First-principles data

Q: What does Boltzmann equation in the hybrid HSE06 give for Y2CF2 (P-3m1) (temperature: 300)?
A: The average lattice thermal conductivity at room temperature (HSE06) is 6.7 W/m·K, the min. principal κ$_{L}$ (300 K, BTE, HSE06) is 4.08 W/m·K, the lattice thermal conductivity anisotropy ratio κ$_{max}$/κ$_{min}$ at room temperature (BTE, HSE06) is 1.96, the mean relative phonon linewidth at room temperature (BTE, HSE06) is 2.33 % and the proportion of lattice thermal conductivity due to interband phonon tunnelling at room temperature (Boltzmann transport, HSE06) is 3.92 %.

Q: What does Boltzmann equation in the hybrid HSE06 give for Cd$_{2}$SeS (R3m, No. 160) (temperature: 300)?
A: The average lattice thermal conductivity at room temperature (HSE06) is 10.5 W/m·K, the min. principal κ$_{L}$ (300 K, BTE, HSE06) is 10.51 W/m·K, the lattice thermal conductivity anisotropy ratio κ$_{max}$/κ$_{min}$ at room temperature (BTE, HSE06) is 1.01, the mean relative phonon linewidth at room temperature (BTE, HSE06) is 2.05 % and the proportion of lattice thermal conductivity due to interband phonon tunnelling at room temperature (Boltzmann transport, HSE06) is 0.71 %.